Within ωB97M-V//r²SCAN+rVV10, the reaction O-H* + Ru(cymene)(chd) → O-Ru(chd)(cymene·H)* (Ru(cymene)(chd) = (1,3-cyclohexadiene)(p-cymene)ruthenium) on OH-terminated amorphous SiO2 (4.1 OH nm⁻²) (1.45 nm² cell) (remark: r2SCAN+rVV10 missed its lab check on barriers; a lower path may exist; one patch of a glass that a learned potential made; the reference surface relaxed to a lower form; the slab has a lower form) is found to have a transition-state energy (relative to the separated reactants) of 0.53 eV.
The reaction Hf(MeCp)2Me(OMe) → C14H19HfO* + H* (by C-H scission; Hf(MeCp)2Me(OMe) = methoxo(methyl)bis(methylcyclopentadienyl)hafnium) at a full inhibitor layer of pyridine (bound by pyridine → C5H4N* + ½ H2; 4.7 per nm²) on W (110), bare (1.48 nm² cell) was studied in r²SCAN+rVV10 (remark: not checked against measurements; the inhibitors move aside, over an unknown barrier), where its transition-state energy (relative to the separated reactants) equals 2.05 eV, its activation barrier (from the adsorbed state) equals 2.76 eV and its shift of the transition-state energy by the inhibitor (inhibited less uninhibited surface, each at its best site) equals 4.99 eV.
Within optB88-vdW//r²SCAN+rVV10, the reaction N-H* + Ru(PhEt)(Et-chd) → N-Ru(Et-chd)(PhEt·H)* (Ru(PhEt)(Et-chd) = (1-ethyl-1,4-cyclohexadiene)(ethylbenzene)ruthenium) on amorphous Si3N4 film surface with NH2 and NH site densities of 4.3 and 4.3 nm⁻², respectively (1.16 nm² cell) (remark: r2SCAN+rVV10 missed its lab check on barriers; a lower path may exist; crowded by its periodic images; its edge-sharing tetrahedra may be unusually reactive; one patch of a glass that a learned potential made; the reference surface relaxed to a lower form; the slab has a lower form) is found to have a transition-state energy (relative to the separated reactants) of 0.72 eV.
Within rev-vdW-DF2//r²SCAN+rVV10, the reaction O-H* + MoCl5 → O-MoCl4* + HCl at a full inhibitor layer of 1-octanethiol (bound by OctSH + OH* → C8H17S* + H2O; 4.5 per nm²) on OH-terminated amorphous Al2O3 (7.2 OH nm⁻²) (1.11 nm² cell) (remark: not checked against measurements; a higher saddle may lie on the way; from a constrained structure, not a true saddle; one patch of a glass that a learned potential made; the slab has a lower form) is found to have a transition-state energy (relative to the separated reactants) of 2.19 eV, an activation barrier (from the adsorbed state) of 2.64 eV and a shift of the transition-state energy by the inhibitor (inhibited less uninhibited surface, each at its best site) of 3.20 eV.
Within rev-vdW-DF2//r²SCAN+rVV10, the reaction Ru(dmbd)(CO)3 → C9H9O3Ru* + H* (by C-H scission; Ru(dmbd)(CO)3 = tricarbonyl(2,3-dimethylbutadiene)ruthenium) at a full inhibitor layer of acetic acid (bound by AcOH → C2H3O2* + ½ H2; 7.6 per nm²), less one molecule per cell, on Ru (0001), bare (1.57 nm² cell) (remark: not checked against measurements) is found to have a transition-state energy (relative to the separated reactants) of 1.82 eV, an activation barrier (from the adsorbed state) of 2.19 eV and a shift of the transition-state energy by the inhibitor (inhibited less uninhibited surface, each at its best site) of 5.00 eV.